DFT results

Mn₂IrCo [C2/m] by DFT (PBEsol) (remark: not the ground state) → net spin moment 0.22 μB/atom